DFT-PBEsol gives Pd3In in Pmmn an elastic Debye temperature of 269.0 K.